First-principles data

TmSc3O6 [Pcca]
functional: r2SCAN
atomic volume: 12 A^3/atom